compound  case  functional  remark  transition level above valence band (+2/+1) [eV]  transition level below conduction band (+2/+1) [eV]  transition level above valence band (+1/0) [eV]  transition level below conduction band (+1/0) [eV]
wurtzite ZnO  C dopant on a Zn site  HSE06 + a hydrogenic model with r2SCAN's band mass  the host's gap may be too narrow  2.41  0.13  2.51  0.03